Calculated properties

According to PET-MAD-S 1.6 (machine-learned potential), HgSnAs2 [Cm] (remark: without LO-TO splitting) has a highest-frequency Γ mode without LO–TO splitting of 225 cm⁻¹.